First-principles data

Within HISS, a Si vacancy near the interface of SiO2 on 4H-SiC(11-20) (4H-SiC side, 2.3 Å from interface no. 1) (remark: one site in one model; shallow levels aren't counted; the defect moves or rebonds away from this site; a broken-symmetry spin state) is found to have a stable charge state at the VBM of 4H-SiC of 2 e and a q at EF = E_CBM (4H-SiC) of -3 e.